When an O atom (bonded to 1 In, 1 Ga and 2 Zn; 2.88 Å from the defect) at an O vacancy (charge +2; the missing O was bonded to 1 In, 2 Ga and 1 Zn; nearest metals In at 2.2 Å, Zn at 2.4 Å, Ga at 2.5 Å, Ga at 2.8 Å and In at 3.1 Å) in melt-quenched amorphous InGaZnO4 (quench rate 3 K/ps) is calculated with r2SCAN meta-GGA (remark: such values missed their lab check; a learned potential made the glass), the quadrupole coupling C_Q of ¹⁷O is -1.68 MHz and the field-gradient asymmetry η is 0.72.
When V_O near the a-Al2O3/a-In3GaZn2O8 interface (1.3 Å into the amorphous In3GaZn2O8 from interface 1, total charge 0, reaction: the O vacancy + H2 → 2 H on its cations) is calculated with r2SCAN meta-GGA (remark: one path at one site in one model; not checked against measurements), the forward barrier is 0.61 eV, the reverse barrier is 1.32 eV and the reaction energy (final less initial state) is -0.71 eV.
We ran scalar-relativistic CCSD(T) on a free pair of neutral chlorine and rhenium atoms (lowest electronic state found, relative to the separated-atom limit) (remark: not checked against measurements) and found that its interaction energy (0.4 Å apart) is 3440.8 eV, its interaction energy (0.45 Å apart) is 2422.4 eV, its interaction energy (0.5 Å apart) is 1738.2 eV, its interaction energy (0.6 Å apart) is 958.0 eV, its interaction energy (0.7 Å apart) is 566.8 eV and its interaction energy (0.8 Å apart) is 344.8 eV.
When the reaction Rh(acac)(CO)2* + O* → Rh(CH3C(O)CHC(CH2)O)(CO)2* + OH* on Rh(111) (acac: acetylacetonate) is calculated with RPBE//rev-vdW-DF2 (remark: the barrier may be too low, as DFT didn't follow the whole path), the activation barrier from the separately adsorbed reactants is 0.96 eV.
We ran r²SCAN-D4//ωB97X-D3(BJ) on the gas-phase dissociative ionization e⁻ + B(vinyl)Cl2 → B(vinyl)Cl + Cl⁺ + 2 e⁻ (remark: not checked against measurements) and found that its thermochemical threshold energy at 0 K is 18.11 eV.
When Mn diffusing interstitially in ferroelectric orthorhombic hafnium oxide (path: the lowest for long-range travel along one line, charge +3) is calculated with HSE06 hybrid DFT (remark: depends on the cell's size; the supercell may bias an open shell's anisotropy; not checked against measurements), the slope of the migration barrier with tensile biaxial strain in the (001) plane is -75 meV/% and the slope of the migration barrier with tensile strain under uniaxial stress along [100] is -68 meV/%.
We ran DD-RSH-CAM on a N interstitial (N_i) in fluorite ceria (remark: a lower state may be missing; a further charge may be stable; this method missed its lab check) and found that its highest stable charge is 3 e.
When an O atom (bonded to 3 In; 3.07 Å from the defect) at an O vacancy holding one H (charge -1; as H on metal; the missing O was bonded to 1 In and 2 Ga; nearest metals Ga at 1.6 Å, Ga at 2.2 Å, In at 2.5 Å, Ga at 2.7 Å and Ga at 3.5 Å) in a-InGaZnO (In:Ga:Zn = 2:3:1) is calculated with HSE06 on r²SCAN geometries (remark: such values missed their lab check; a learned potential made the glass; it may ionize in a larger cell; metals trap two of the electrons, and in HSE06 such forms are almost never as stable as charge +1), the quadrupole coupling C_Q of ¹⁷O is 3.13 MHz.
We ran RPBE ΔSCF on r²SCAN+rVV10 geometries on a Cl atom (in Cl2Si; bonded to Si, and to Ru of the surface) of reacted SiHCl3 (split into Cl2Si (on O and Ru), H (on Ru) and Cl (on Ru)) on Ru(0001) with a quarter monolayer of atomic oxygen adsorbed at hcp hollows in a (2×2) arrangement (θ = 0.99 nm⁻²) (remark: its lab check passed, but had no case like this; other products may be lower) and found that its core-level Cl 2p3/2 binding energy (from the Fermi level, calibrated to one measured line) is 198.85 eV.
When Si-site S (S_Si) in orthorhombic nickel monosilicide [Pnma] is calculated with GGA-PBEsol (remark: not checked against measurements), the change in formation energy at a hydrostatic volume change of -1.5% is 21 meV, the change in formation energy at a hydrostatic volume change of +1.5% is -21 meV, the change in formation energy at -2% biaxial strain in the (001) plane is 25 meV, the change in formation energy at +2% biaxial strain in the (001) plane is -53 meV, the change in formation energy at -1% strain under uniaxial stress along [100] is 1 meV and the change in formation energy at +1% strain under uniaxial stress along [100] is -4 meV.
We ran RPBE//r²SCAN+rVV10 on the removal of one surface atom as WF4(g) on F/W(110) with 7.1 F atoms nm⁻² adsorbed on the originally clean surface (0.85 nm² supercell) (remark: not checked against measurements; an upper bound) and found that its removal energy (at the easiest site found, with any ligands taken from the surface) is 5.28 eV.
When an H atom (of a hydroxyl; nearest O at 0.989 and 1.71 Å; its O has Ga at 2.01 Å (which has 5 O), Ga at 2.12 Å (6 O), In at 2.26 Å (5 O)) at interstitial H (charge +1; as a hydroxyl; nearest metals Ga at 2.4 Å, Ga at 2.5 Å, Ga at 2.6 Å, Ga at 2.6 Å and In at 2.7 Å) in amorphous In-Ga-Zn oxide (In:Ga:Zn = 1:4:1) is calculated with r2SCAN meta-GGA (remark: such values missed their lab check, which had only other elements; a learned potential made the glass), the quadrupole coupling C_Q of ²H is 0.219 MHz and the field-gradient asymmetry η is 0.06.
When an O vacancy near the interface of amorphous SiO2 on amorphous InGaZnO4 (3.2 Å into the amorphous SiO2 from interface 1, at a site bonded to 2 Si) is calculated with HSE06 hybrid DFT (remark: one site in one model; one charge is only metastable; includes a wider rearrangement of the stack; not converged with the cell's size; this method missed its lab check; includes rebonding), the mass-weighted displacement ΔQ between the charge states (+2/+1) is 26.5 amu^½ Å.
We ran optB88-vdW//r²SCAN+rVV10 on H2O adsorbed on a full inhibitor layer of pyrrole (bound by pyrrole → C4H4N* + ½ H2; 4.0 per nm²) on clean Cu(111) (surface cell area 1.48 nm²) (remark: r2SCAN+rVV10 missed its lab check on layers' densities and losses; includes a rearrangement of the surface) and found that its molecular adsorption energy (negative if bound) is -0.39 eV.
We ran transition-state theory on rev-vdW-DF2//r²SCAN+rVV10 on the reaction Si(OH)(OtBu)3 → C12H27O4Si* + H* (by O-H scission, opening one of the surface's Si-O bonds; Si(OH)(OtBu)3 = tris(tert-butoxy)(hydroxy)silane) on methylated amorphous SiO2 with 2.8 Si-CH3/nm² and 1.4 OH/nm² (model of SiOCH) (lateral cell area 1.45 nm², under 10 Pa of gas) (remark: this method missed its lab check on sticking probabilities; a lower path may exist; one patch of a glass that a learned potential made; the slab may have a lower form; with estimated vibrations) and found that its log10 of the rate constant of the reaction from the adsorbed state in s⁻¹ (250 °C) is -1.4.
We ran HSE06 ΔSCF on r²SCAN geometries on an O atom (neighbours Zn at 1.94 Å (which has 4 O), Zn at 2.02 Å (4 O), In at 2.05 Å (5 O); 2.37 Å from the defect) at interstitial H (charge -1; as H on metal; nearest metals Zn at 1.6 Å, Zn at 1.9 Å, Zn at 2.1 Å, Zn at 2.3 Å and Zn at 3.0 Å) in a-InGaZnO (In:Ga:Zn = 2:1:3) (remark: not checked against measurements; a learned potential made the glass; usually not the lowest form at this charge; without the cell's charged background, about 0.2 eV higher per unit of positive charge) and found that its core-level O 1s binding-energy shift (relative to its element's mean in the defect-free film) is -0.56 eV.
When the reaction Co(Me-amd)2* + H* → Co(Me-amd)* + HMe-amd* on Co/Si-terminated CoSi(100) (HMe-amd: N,N'-dimethylacetamidine, Me-amd: N,N'-dimethylacetamidinate) is calculated with r²SCAN+rVV10//rev-vdW-DF2 (remark: this method puts whole depositions too far uphill; the energy of spin polarization is rev-vdW-DF2's; the slab's lower magnetic state isn't used), the reaction energy (each species adsorbed separately) is 0.29 eV.
When a stack of orthorhombic Hf0.5Zr0.5O2 between W(001) electrodes with 6.0 more O per nm² is calculated with r2SCAN meta-GGA (remark: one small model of the interface), the number of Bader electrons gained by the electrode per interface area is -7.37 per nm².
When the reaction AcOH → OAc* + H* (by O-H scission; AcOH = acetic acid) on OH-terminated amorphous TiO2 (4.1 OH nm⁻²) (surface cell area 1.46 nm²) is calculated with HSE06-D3(BJ)//r²SCAN+rVV10 (remark: not checked against measurements; one patch of a glass that a learned potential made), the reaction energy (from the separated reactants to the adsorbed products) is -1.15 eV.
When the gas-phase ion-pair formation e⁻ + WO2H(OiPr) → W(O)H(OiPr)⁺ + O⁻ + e⁻ is calculated with ωB97M-V//ωB97X-D3(BJ) (remark: not checked against measurements), the thermochemical threshold energy at 0 K is 13.44 eV.
We ran HSE06+rVV10 on r²SCAN+rVV10 geometries on Cd adatom on free-standing graphene with a H-passivated six-atom pore (one ring missing), one H on each of the 6 rim atoms (remark: not checked against measurements) and found that its barrier to pass through the sheet from where it lands is 2.81 eV.
We ran r²SCAN+rVV10 + transition-state theory with a kT/h prefactor on regular Ga–O bond near the interface between amorphous InGaZnO4 and amorphous Al2O3 on top of it (2.3 Å into the amorphous InGaZnO4 from interface 1, total charge 0, reaction: among the atoms of Ga-O + HF, a step that breaks Ga-O and O-H and forms O-H) (remark: one path at one site in one model; a more direct path may be much lower; not checked against measurements) and found that its log10 of the zero-point-corrected forward rate per second (at 125 °C) is 7.9, its log10 of the zero-point-corrected forward rate per second (at 400 °C) is 10.2, its log10 of the zero-point-corrected reverse rate per second (at 125 °C) is 6.1 and its log10 of the zero-point-corrected reverse rate per second (at 400 °C) is 9.1.
We ran PBEsol ΔSCF on HSE06 geometries on a Hf atom (bonded to 7 O at 2.04 to 2.23 Å; 6.2 Å from the defect's centre; 4.0 Å into the orthorhombic Hf0.5Zr0.5O2 from the interface) at interstitial H (charge +1; 2.2 Å into the orthorhombic Hf0.5Zr0.5O2 from the interface) in a stack of orthorhombic Hf0.5Zr0.5O2(100)/amorphous SiO2 stack (remark: atoms' shifts narrowly missed their lab check; one small model of the interface; the alloy is an ordered stand-in; the frozen core made Hf's shifts 21% too large in test molecules) and found that its core-level Hf 4f binding-energy shift (relative to the mean line inside the orthorhombic Hf0.5Zr0.5O2 without the defect) is 0.03 eV, its initial-state part of the Hf 4f shift (relative to the mean line inside the orthorhombic Hf0.5Zr0.5O2 without the defect) is 0.01 eV and its final-state (screening) part of the Hf 4f shift (relative to the mean line inside the orthorhombic Hf0.5Zr0.5O2 without the defect) is 0.02 eV.
When Cl⁺ fragment ion production via e⁻ + ReOCl3 → ReOCl2 + Cl⁺ + 2e⁻ in the gas phase is calculated with PBE0-D3(BJ)//ωB97X-D3(BJ) (remark: not checked against measurements), the thermochemical threshold energy at 0 K is 16.19 eV.
When the third transition state in the aqueous cleavage of the Si-Si bond of Si(SiH3)2F-SiH3 (a cluster model of silicon) by OH⁻ (3 further explicit waters, etchant at 1 mol/L, associative path; at this point: H transfer) is calculated with B3LYP-D4/C-PCM, the Si-Si distance (bond to the leaving group) is 4.014 Å and the magnitude of the imaginary frequency is 902 cm-1.
When the surface reaction MoO2F2(ads) + Si(CH3)3(ads) → MoO2F(ads) + SiF(CH3)3(ads) on Mo(110) is calculated with harmonic transition-state theory on rev-vdW-DF2 (remark: this method missed its lab check on barriers; only an estimate, as no saddle converged; further bonds break past the saddle), the log10 of the backward rate constant in s⁻¹ (300 °C, per site at unit coverages) is 1.0.
When the aqueous conversion of [W(OH)5(H2O)]⁻ (distorted octahedral, triplet) to [W(OH)5]⁻ (trigonal bipyramidal, triplet) (H₂O(l) used to balance the equation) is calculated with ωB97M-V/SMD//B3LYP-D4 with no outer waters (remark: not checked against measurements), the standard Gibbs energy change at 25 °C is -3.0 kJ/mol.
We ran r²SCAN+rVV10 on a free-standing wurtzite (P6_3mc) AlN(0001) slab with 6 cation layers ((2×2) surface cell, NH2⁻ on the positive face and H⁺ on the negative face, 2 of each added per 33 Å²) (remark: not checked against measurements) and found that its polar displacement in the film's middle as a share of the bulk's (along the bulk's direction) is 81 %, its polar displacement of the cations relative to the anions in the film's middle (in-plane magnitude) is 0.000 Å and its polar displacement of the cations relative to the anions in the film's middle (toward the positive face) is 0.474 Å.
When the gas-phase reaction Ru(EtCp)2 + HF → Ru(EtCp)F + EtCpH is calculated with transition-state theory on CCSD(T)//PBE0-D3(BJ) (remark: not checked against measurements; the saddle lies below the separated products; the barrier from the reactants' complex may be much higher), the log10 of the rate per molecule in s⁻¹ under 100 Pa of the co-reactant (200 °C) is -18.6, the log10 of the rate per molecule in s⁻¹ under 100 Pa of the co-reactant (300 °C) is -13.7 and the log10 of the rate per molecule in s⁻¹ under 100 Pa of the co-reactant (400 °C) is -11.1.
We ran r²SCAN+rVV10 on an unsupported 6-cation-layer Hf0.5Zr0.5O2 (010) slab cleaved from the monoclinic P21/c phase (ordered in alternate Hf and Zr planes, both in-plane lattice constants strained by +3%, zero adsorbate coverage) (remark: not checked against measurements) and found that its polar displacement of the cations relative to the anions in the film's middle (in-plane magnitude) is 0.156 Å and its polar displacement of the cations relative to the anions in the film's middle (out-of-plane magnitude) is 0.002 Å.
We ran r²SCAN+rVV10 on Ca-Ge co-doped h-BN-like AlN (8.33% Ca, 8.33% Ge of cation sites), constrained to be planar (stress-free, Al40Ca4Ge4N48 SQS supercell, one configuration) and found that its effective coordination number of Al is 4.5, its mean bond length of Al is 1.956 Å, its effective coordination number of Ca is 4.9, its mean bond length of Ca is 2.207 Å, its effective coordination number of Ge is 4.8 and its mean bond length of Ge is 1.950 Å.
We ran r²SCAN+rVV10 with PBEsol's Born charges and ε∞ on RP-phase Sr3Ti2O7 ((001) film clamped to the lattice of SrVO3, space group Ccce, the ideal Ruddlesden-Popper cell's axes a ≤ b, single domain at 0 K and fixed strain) (remark: this method missed its lab check) and found that its permittivity between fields of ±1 MV/cm (normal to the film) is 34.2, its polarization induced by 1 MV/cm (normal to the film) is 2.94 μC/cm² and its energy density stored at 1 MV/cm (normal to the film) is 1.47 J/cm³.